First-principles data

crystal	space group	functional	atomic volume [Å³ per atom]
InAlSn$_{3}$N$_{4}$	P3m1	r2SCAN+rVV10	18.5
CaCu$_{2}$Co$_{2}$AuGe$_{2}$O$_{12}$	Pnnn	r²SCAN	9.5
ScGeBO$_{5}$	P2$_{1}$2$_{1}$2$_{1}$	r²SCAN	9.2
La$_{2}$Fe$_{3}$Si$_{4}$	Cmcm	r²SCAN	17.8
KSrTaTcO$_{6}$	Cmmm	r²SCAN	12.6
CoF$_{4}$	P2$_{1}$/c	r2SCAN+U	12.3
Cs10MoAs14O2S2I2	P1	r²SCAN	41.3
Co$_{2}$RhSb$_{3}$	P6$_{3}$/mmc	GGA-PBEsol	17.1
La$_{2}$NbAg	P2$_{1}$/c	r²SCAN	27.8
Ba2Sr2Ca(BO3)3Cl	C2221	r²SCAN	15.2
K2Na3B3	P-3m1	r²SCAN	35.0
MgW$_{3}$O$_{8}$	P2/m	r2SCAN+U	11.4